First-principles data

1. Rb3GeS3 (C2/m): r2SCAN+rVV10 nearest neighbours (Ge–S) 2.23 Å, nearest neighbours (Rb–S) 3.26 Å
2. BaAg3In4 (P4/mmm): r2SCAN nearest neighbours (Ag–Ag) 2.77 Å, nearest neighbours (Ag–In) 2.86 Å, nearest neighbours (Ba–Ag) 3.61 Å
3. ordered SrAg2In0.5Ga1.5 (P-4m2): r2SCAN nearest neighbours (Ag–Ga) 2.60 Å, nearest neighbours (Ag–In) 2.78 Å, nearest neighbours (Sr–Ag) 3.43 Å
4. Mg6InGa5 (Immm): r2SCAN nearest neighbours (Mg–Ga) 2.88 Å, nearest neighbours (In–Ga) 3.04 Å
5. Bi2CdO6 (P321): r2SCAN nearest neighbours (Bi–O) 2.10 Å, nearest neighbours (Cd–O) 2.24 Å
6. YCoZn4 (Pmma): r2SCAN nearest neighbours (Co–Zn) 2.34 Å, nearest neighbours (Y–Co) 2.66 Å
7. CsCaIrCl6 (P312): r2SCAN+rVV10 nearest neighbours (Ir–Cl) 2.36 Å, nearest neighbours (Ca–Cl) 2.71 Å, nearest neighbours (Cs–Cl) 3.41 Å
8. C10H16B2N2O2 (C2/c): r2SCAN+rVV10 nearest neighbours (C–H) 1.08 Å, nearest neighbours (C–O) 1.36 Å, nearest neighbours (B–N) 1.40 Å
9. Cs2CeNp2Se6 (C2/m): r2SCAN+rVV10 nearest neighbours (Ce–Se) 2.90 Å, nearest neighbours (Np–Se) 2.91 Å, nearest neighbours (Cs–Se) 3.62 Å
10. La9MgIn2 (P4/mmm): r2SCAN nearest neighbours (La–La) 3.52 Å, nearest neighbours (La–In) 3.58 Å, nearest neighbours (La–Mg) 3.62 Å
11. Al(TeO3)F (P21/c): r2SCAN nearest neighbours (Al–F) 1.85 Å, nearest neighbours (Al–O) 1.86 Å, nearest neighbours (Te–O) 1.87 Å
12. La2MgCrO6 (P-1): r2SCAN+U nearest neighbours (Cr–O) 1.89 Å, nearest neighbours (Mg–O) 2.03 Å, nearest neighbours (La–O) 2.41 Å